{"formula": "[Co(C4H5O6)(H2O)4]²⁺ in aqueous solution", "case": "octahedral, singlet, ligand bound by 1 alcohol OH and 1 carboxyl O, protonated at alcohol O, carboxyl O and coordinated alcohol O; ligand, in any protonation state: L-tartrate", "xc": "ωB97M-V/SMD//B3LYP-D4 with no outer waters", "Wiberg bond order from Co to the ligand's carboxyl O": 0.48, "Wiberg bond order from Co to the ligand's alcohol OH": 0.34, "lowest Wiberg bond order from Co to water": 0.30, "highest Wiberg bond order from Co to water": 0.37}